First-principles data

c-Si, bismuth substitutional by HSE06 hybrid DFT (remark: shallow levels aren't counted) → highest stable charge 1 e, lowest stable charge 0 e
α-quartz SiO2 (space group P3221), N on O's site by HSE06 hybrid DFT (remark: shallow levels aren't counted) → highest stable charge 1 e, lowest stable charge -1 e
zircon-type ZrSiO4, substitutional yttrium on the zirconium site by HSE06 hybrid DFT (remark: shallow levels aren't counted) → highest stable charge 1 e, lowest stable charge -1 e
4H-SiC (space group P6_3mc), silicon–carbon divacancy (V_Si–V_C) by HSE06 hybrid DFT (remark: shallow levels aren't counted) → highest stable charge 1 e, lowest stable charge -3 e
wurtzite GaN (space group P6_3mc), hydrogen–vacancy complex (H_i–V_Ga) by HSE06 hybrid DFT (remark: shallow levels aren't counted) → highest stable charge 1 e, lowest stable charge -2 e
bixbyite In2O3 (space group Ia-3), vacancy–tin complex (V_O–Sn_In) by HSE06 hybrid DFT (remark: shallow levels aren't counted) → highest stable charge 3 e, lowest stable charge 1 e
monoclinic ZrO2 (space group P21/c), N on O's site next to Ta on Zr's site by HSE06 hybrid DFT (remark: N_O–Ta_Zr(+8) may not be converged; shallow levels aren't counted) → highest stable charge 8 e
zinc-blende GaP (space group F-43m), magnesium–magnesium complex (Mg_Ga–Mg_Ga) by HSE06 hybrid DFT (remark: shallow levels aren't counted) → highest stable charge -1 e, lowest stable charge -2 e
monoclinic HfO2 (space group P2_1/c), lithium–vacancy complex (Li_i–V_Hf) by HSE06 hybrid DFT (remark: the host may rearrange around v_Hf–Li_i(+2); a lower state of v_Hf–Li_i(+2) may be missing; shallow levels aren't counted) → highest stable charge 2 e
anatase TiO2, nitrogen–aluminum complex (N_O–Al_Ti) by HSE06 hybrid DFT (remark: Al_Ti–N_O(+6) may not be converged; shallow levels aren't counted) → highest stable charge 6 e
HfZrO4 (space group Pc), Sr on Hf's site next to Ta on Hf's site, an ordered alloy by HSE06 hybrid DFT (remark: the host may rearrange around Sr_Hf–Ta_Hf(+2); shallow levels aren't counted) → highest stable charge 2 e
zinc-blende SiGe, fluorine–boron complex (F_i–B_Si), ordered alloy structure by HSE06 hybrid DFT (remark: B_Si–F_i(0) can rearrange into a lower defect; B_Si–F_i can rearrange into a lower defect; shallow levels aren't counted) → highest stable charge 0 e
GaSb-I, gallium–gallium complex (Ga_Sb–Ga_Sb) by HSE06 hybrid DFT (remark: shallow levels aren't counted) → highest stable charge -2 e, lowest stable charge -3 e
wurtzite AlN (space group P6_3mc), titanium–lithium complex (Ti_Al–Li_Al) by HSE06 hybrid DFT (remark: shallow levels aren't counted) → highest stable charge 1 e, lowest stable charge -2 e
beta-Ga2O3 (space group C2/m), oxygen–oxygen complex (O_i–O_i) by HSE06 hybrid DFT (remark: shallow levels aren't counted) → highest stable charge 2 e
α-Al2O3 (space group R-3c), Cl on O's site next to interstitial O by HSE06 hybrid DFT (remark: Cl_O–O_i(+5) can rearrange into a lower defect; Cl_O–O_i(+5) has rearranged away from the named sites; Cl_O–O_i(+5) may not be converged; shallow levels aren't counted) → highest stable charge 5 e